First-principles data

(110)-oriented B20 RhSi surface (space group P213, No. 198) / DFT (r2SCAN) / electron work function: 5.1 eV